Q: What does PBEsol give for the (11-20) PtSrAs surface (space group P-6m2) (slab thickness = 10.6 Å)?
A: The work function Φ is 3.77 eV.

Task: estimate the PBEsol result for the (10-10) surface of Sc4Au3Sn (space group R-3m) (4.2 Å film).
Answer: work function Φ 3.62 eV

Task: estimate the HSE06 result for the (100) Al2InZn2 surface (space group I4/mmm) (slab thickness = 7.9 Å).
Answer: work function Φ 4.41 eV

Q: What does WC give for the (010) surface of MgTiAu4 (space group Cmmm) (4.3 Å film)?
A: The work function Φ is 4.88 eV.

Q: What does HSEsol give for the (110) AlFeCrW surface (space group F-43m) (slab thickness = 4.1 Å) (remark: doubtful)?
A: The work function Φ is 5.03 eV.

Q: What does HSE06 give for the (110) Al3CoRh2 surface (space group P4/mmm) (slab thickness = 8.3 Å) (remark: doubtful)?
A: The work function Φ is 4.75 eV.

Task: estimate the PBEsol result for the (001) Mo11V surface (space group Immm) (slab thickness = 13.2 Å).
Answer: work function Φ 4.65 eV

Q: What does HSE06 give for the (010) SnPdZr surface (space group Pnma) (slab thickness = 9.0 Å)?
A: The work function Φ is 4.36 eV.

Q: What does HISS give for the (001) lacunar spinel V4GeSe8 surface (slab thickness = 15.1 Å) (remark: doubtful: this k-mesh is coarse for a metal)?
A: The work function Φ is 5.09 eV.

Q: What does HISS give for the (100) InAg2Au surface (space group I-4m2) (slab thickness = 8.3 Å)?
A: The work function Φ is 4.27 eV.

Task: estimate the SG4 result for the (010) AlIn2F6 surface (space group C2/m) (slab thickness = 7.2 Å) (remark: doubtful).
Answer: work function Φ 5.43 eV

Q: What does PBEsol give for the (110) IrMnMoSi surface (space group F-43m) (slab thickness = 4.2 Å) (remark: doubtful)?
A: The work function Φ is 4.68 eV.

Task: estimate the PBEsol result for the (11-20) surface of Mo2Ru3Ni (space group P-6m2) (8.2 Å film).
Answer: work function Φ 4.30 eV

Q: What does MS1 give for a (100) film of BiPd2Ca2 (slab thickness of about 8 Å, indexed in the ordered cell, Ca atoms nearest the surface replaced with Sr)?
A: The work function Φ is 2.33 eV.

Q: What does r²SCAN give for the (110) Sc4PS4 surface (space group I4/m) (slab thickness = 17.3 Å)?
A: The work function Φ is 3.64 eV.

Task: estimate the r²SCAN result for the (110) Pt5Rh surface (space group P4/mmm) (slab thickness = 5.8 Å).
Answer: work function Φ 5.64 eV

Task: estimate the HSE06 result for a (100) film of Ni5Pt2Fe2 (film thickness ~12 Å, plane indexed on the ordered lattice).
Answer: work function Φ 4.37 eV

Task: estimate the r²SCAN result for a sheet of AgBrCl.
Answer: work function Φ 6.76 eV

Q: What does rVV10 give for the (110) surface of TiRhCoSn (space group F-43m) (6.5 Å film) (remark: not the ground state)?
A: The work function Φ is 4.52 eV.

Task: estimate the AM05 result for the (010) Cs2Ge3Te5 surface (space group C2/m) (slab thickness = 6.5 Å).
Answer: work function Φ 3.78 eV

Task: estimate the HSEsol result for the (101) surface of Sc4ZrRu5 (space group P4/mmm) (12.5 Å film).
Answer: work function Φ 3.52 eV

Q: What does r²SCAN give for a (11-20) film of Ag2Sc2C (slab thickness of about 10 Å, indexed in the ordered cell, Sc atoms nearest the surface replaced with Lu)?
A: The work function Φ is 2.93 eV.

Q: What does PBEsol give for the (100) InNi2Lu2 surface (space group P4/mbm) (slab thickness = 10.8 Å)?
A: The work function Φ is 3.27 eV.

Task: estimate the MS-B86bl result for the (11-20) SnTi2N surface (space group R3m) (slab thickness = 9.2 Å).
Answer: work function Φ 3.47 eV

Task: estimate the HSE06 result for the (0001) In3Au2 surface (space group P6_3/mmc) (slab thickness = 19.9 Å).
Answer: work function Φ 3.80 eV

Q: What does HSE12s give for the (100) Au5Hf surface (space group C2/m) (slab thickness = 13.2 Å)?
A: The work function Φ is 4.93 eV.

Task: estimate the PBEsol result for a (11-20) film of TbB2 (thickness ~8 Å, Lu replacing the outermost Tb atoms).
Answer: work function Φ 3.37 eV

Q: What does r²SCAN give for the (101) Fe2BaSe4 surface (space group I4/m) (slab thickness = 12.9 Å) (remark: not the ground state; doubtful)?
A: The work function Φ is 4.97 eV.

Q: What does vdW-DF-C09 give for the (100) Cu2PdHf2 surface (space group P4/mbm) (slab thickness = 3.4 Å)?
A: The work function Φ is 3.90 eV.

Task: estimate the r²SCAN+D3(BJ)-ATM result for the (11-20) Ga2V3TaC2 surface (space group P3m1) (slab thickness = 4.4 Å).
Answer: work function Φ 4.00 eV

Q: What does r²SCAN give for a (100) film of AlIr4 (~9 Å thick ({310} of the parent cubic lattice), outermost Ir replaced by Cu)?
A: The work function Φ is 4.76 eV.

Q: What does PBEsol give for the (101) surface of Mg5Sc4 (space group I4/mmm) (8.4 Å film)?
A: The work function Φ is 3.50 eV.